formula; system; functional; remark; highest saddle-point energy for solute jumps [eV]
4H-carborundum; silicon-vacancy-assisted migration of silicon-site bismuth, 1+ charge state, unpaired electrons: 2; HSE06; The figure for the path's top over the lowest pair with no antisite is too high; 5.55